First-principles data

DFT-r2SCAN run on MoMnFe4 (F-43m, #216) finished: nearest-neighbour Fe–Fe distance = 2.38 Å, NN Mn–Fe separation = 2.80 Å, NN Mo–Fe separation = 2.80 Å
DFT-r2SCAN run on Rb2Cu3MgF12 (R-3m) finished: NN Cu–F separation = 1.87 Å, NN Mg–F separation = 1.97 Å, NN Rb–F separation = 3.03 Å
DFT-r2SCAN run on MnAuZn6 (P4/mmm, #123) finished: NN Mn–Zn separation = 2.67 Å, nearest-neighbour Zn–Zn distance = 2.67 Å, NN Au–Zn separation = 2.73 Å
DFT-r2SCAN run on NbFe2B4 (Immm) finished: nearest-neighbour B–B distance = 1.78 Å, NN Fe–B separation = 2.11 Å, NN Nb–B separation = 2.38 Å
r2SCAN+U run on CsMnPuCl6 (P312, #149) finished: NN Mn–Cl separation = 2.56 Å, NN Pu–Cl separation = 2.74 Å, NN Cs–Cl separation = 3.50 Å
DFT-r2SCAN run on CaCrOsP2 (I-4m2, #119) finished: NN Cr–P separation = 2.35 Å, NN Os–P separation = 2.35 Å, NN Ca–P separation = 3.10 Å
r2SCAN+rVV10 run on Cs6OCl4 (R-3c, #167) finished: NN Cs–O separation = 2.84 Å, NN Cs–Cl separation = 3.41 Å
r2SCAN+rVV10 run on AgHg3As2Cl3 (C2/c) finished: nearest-neighbour As–As distance = 2.37 Å, NN Ag–Cl separation = 2.48 Å, NN Hg–As separation = 2.49 Å
DFT-r2SCAN run on Ba2PtGe (Amm2, #38) finished: NN Pt–Ge separation = 2.51 Å, NN Ba–Ge separation = 3.25 Å, NN Ba–Pt separation = 3.31 Å
r2SCAN+U run on CaMn3O(PO4)3 (P21/m, #11) finished: NN P–O separation = 1.50 Å, NN Mn–O separation = 1.89 Å, NN Ca–O separation = 2.29 Å
DFT-r2SCAN run on Ca5Mg3 (P4/mmm, #123) finished: NN Ca–Mg separation = 3.43 Å
r2SCAN+rVV10 run on C5H6FN3O3 (P21/m, #11) finished: NN H–N separation = 1.02 Å, NN C–H separation = 1.08 Å, NN C–O separation = 1.23 Å, NN C–F separation = 1.34 Å
DFT-r2SCAN run on AgIn4Bi (C2/m, #12) finished: nearest-neighbour In–In distance = 2.74 Å, NN Ag–In separation = 2.75 Å, NN In–Bi separation = 3.19 Å
r2SCAN+rVV10 run on BiInSnBr6 (P-31c, #163) finished: NN Bi–Br separation = 2.87 Å, NN Sn–Br separation = 2.98 Å, NN In–Br separation = 3.21 Å
DFT-r2SCAN run on ScZr2Ge2 (P4/mbm, #127) finished: nearest-neighbour Ge–Ge distance = 2.69 Å, NN Zr–Ge separation = 2.79 Å, NN Sc–Ge separation = 2.81 Å
DFT-r2SCAN run on Zr5VRu4 (P4/mmm) finished: NN Zr–Ru separation = 2.82 Å, NN Zr–V separation = 2.90 Å